Computed values

When half-Heusler CoMnTe is calculated with MACE-MPA-0 (machine-learned potential) (remark: without LO-TO splitting), the highest phonon wavenumber at q = 0 (without LO–TO splitting) is 216 cm^-1.
When Ag$_4$ScZr$_3$ (I4mm, tetragonal) is calculated with r²SCAN (remark: without LO-TO splitting), the highest phonon wavenumber at q = 0 (without LO–TO splitting) is 231 cm^-1.
We ran r²SCAN on Al$_2$Ga$_3$P$_6$Tl (P3m1, trigonal) (remark: without LO-TO splitting) and found that its highest phonon wavenumber at q = 0 (without LO–TO splitting) is 459 cm^-1.
We ran SevenNet-l3i5 (machine-learned potential) on CdHg$_6$Se$_5$Te$_2$ (R3m, rhombohedral) (cell parameters taken from MgHg$_6$Se$_5$Te$_2$) (remark: without LO-TO splitting) and found that its highest phonon wavenumber at q = 0 (without LO–TO splitting) is 178 cm^-1.